First-principles data

At the GGA-PBEsol level, Ba3CaTe4 [Cmmm] shows a calculated band gap of 1.33 eV.
According to HSE, Cd₄SeTe₃ [R3̄m] has a calculated band gap of 0.00 eV.
According to DFT-LDA, Ag₂HgGeSSe₃ [Cm] has a calculated band gap of 0.00 eV.
According to rVV10, Hf2TiSe6 [R-3] (remark: doubtful: the gap is so narrow that the bands may be crossed or inverted) has a calculated band gap of 0.05 eV.
According to evGW0@PBEsol, GaAl₄As₄P [I4̄m2] has a calculated band gap of 1.81 eV.
According to GGA-PBEsol, LaZrSi3 [P63/mmc] has a calculated band gap of 0.00 eV.
According to r²SCAN, Hf₂CrN₃ [Immm] (-0.75% (001) biaxial strain) has a calculated band gap of 0.00 eV.
At the r2SCAN+D3(BJ) level, ZnMoO₄ [P2₁/c] (-1.5% (001) biaxial strain, out-of-plane dimension fixed) shows a calculated band gap of 4.63 eV. As measured, unstrained ZnMoO4 (wolframite, P2/c) has a band gap of 3.22 eV.
At the MS-B86bl level, CsRb₂Ir₃S₆ [Cm] (-1% (001) biaxial strain) shows a calculated band gap of 1.50 eV.
According to r2SCAN+rVV10, InAl₃N₃Sb [P3m1] has a calculated band gap of 0.00 eV.
At the DD-r2SCANH level, SrPbC₄N₄S₄ [C2] shows a calculated band gap of 4.84 eV.
According to HSE, Ag2HgGeS2Te2 [Fmm2] (remark: doubtful) has a calculated band gap of 0.47 eV.
At the HISS level, InTaO4 [I41/a] shows a calculated band gap of 5.08 eV.
According to HSE, TaTi₂AlB [P4/mmm] has a calculated band gap of 0.00 eV.
According to DD-r2SCANH+SOC, SrAlAuS3 [Cmcm] has a calculated band gap of 2.72 eV.
At the HSE level, Ag₂GeTe₃ [Imm2] (in the Ag₂SiTe₃ lattice) shows a calculated band gap of 0.00 eV. Measurements on unstrained Ag2GeTe3 (phase not stated) find a band gap of 0.25 eV (thermal gap, transport).
According to HSE, Ta₄AlC₂As [P6̄m2] has a calculated band gap of 0.00 eV.
According to DFT-LDA, 27R-SiC (+2% uniaxial strain parallel to [0001]) has a calculated band gap of 1.88 eV. Measurements on unstrained SiC (phase not stated) find a band gap of 3.26 eV.
According to r²SCAN, In₃Al₂P₂Sb₃ [R3m] (in the In₃Ga₂P₂Sb₃ lattice) (remark: doubtful: the gap is so narrow that the bands may be crossed or inverted) has a calculated band gap of 0.09 eV.
According to DFT-LDA, AlGaPN [I4̄m2] has a calculated band gap of 0.00 eV.
According to GGA-PBEsol, Na₂AgScCl₆ [R3̄] has a calculated band gap of 2.84 eV.
According to HSE, NaAg₄Br₅ [I4/mmm] (-0.8% (001) biaxial strain) has a calculated band gap of 2.18 eV.
At the HSE level, Ge3O4 [P21/c] (-0.75% uniaxial strain along [001]) shows a calculated band gap of 3.26 eV.
At the DFT-LDA level, Sc₂AsS [P6₃/mmc] shows a calculated band gap of 0.00 eV.